Simulation summary

Compound  Symmetry  System  Theory  Remark  Result
trigonal MgInVCl6 (magnesium indium vanadium chloride)  P312  neutral Va_Cl, 27-atom cell, chemical potentials of the pure elements  r²SCAN+rVV10  doubtful: it includes the strain energy of another functional's geometry  formation energy 2.3 eV
orthorhombic RbAgH2Br4  I222  -  hybrid DFT (HSE06)  -  calculated band gap 4.2 eV
tetragonal CaIrPtSi2 (calcium iridium platinum silicide)  P4/nmm  (100) surface, slab thickness = 6.1 Å  hybrid DFT (HSE06)  doubtful  work function 4.1 eV
trigonal TiMnTe4 (titanium manganese telluride)  P-3m1  neutral V_Ti, 24-atom cell, chemical potentials of the pure elements  SevenNet-l3i5 (machine-learned potential)  doubtful: it includes the strain energy of another functional's geometry  formation energy 2.9 eV
CdSbO2F  P21/m  -  SevenNet-0+D3(BJ) (machine-learned potential)  -  formation energy -1.6 eV per atom
orthorhombic Ta-Nb-Ru compound TaNb2Ru5  Pbam  (100) surface, slab thickness = 8.1 Å  DFT (r2SCAN)  -  mean distance to the nearest neighbour 2.559 Å; distance between the film's outermost nuclei 6.990 Å; shortest distance between two atoms 2.425 Å
tetragonal Ag-In compound Ag4In  I4/m  -  TPSS  -  formation energy -0.1 eV per atom
Mg2Ta2O7  P-1  (010) surface, 5.1 Å film  DFT (r2SCAN)  -  ionization potential 7.2 eV